r²SCAN gives Pt2CuIn(111) (#123) (top layer Pt2CuIn, then Pt2CuIn) a half the trace of the surface stress tensor (tensile positive) of 3.1 N/m.
r2SCAN+rVV10 predicts that ordered CdSnSb0.5P1.5(100) (#5) (top layer a half-occupied layer of P, then Cd) has a half the trace of the surface stress tensor (tensile positive) of 0.9 N/m.
r2SCAN+rVV10 predicts that niobium tetratelluride(210) (#124) (top layer Te, then Te, a half-occupied layer of Te and Te) has a half the trace of the surface stress tensor (tensile positive) of 0.2 N/m.
r²SCAN gives HfCoSi(001) (#62) (top layer Hf, then Si) a half the trace of the surface stress tensor (tensile positive) of 1.2 N/m.